Simulation summary

a free-standing (101) slab of tetragonal (P42/nmc) HfO2 with 5 cation layers (Miller indices referred to a 3.6 × 3.6 × 5.2 Å cell, NH substituted for O, 4 per 45 Å² surface cell on each side) was studied in r2SCAN+rVV10 (remark: not checked against measurements; it may have no barrier to the lower form; only metastable), where its interlayer spacing between cation layers 1 and 2 (numbered from the surface, averaged over both faces) equals 2.896 Å and its interlayer spacing between cation layers 2 and 3 (numbered from the surface, averaged over both faces) equals 2.924 Å.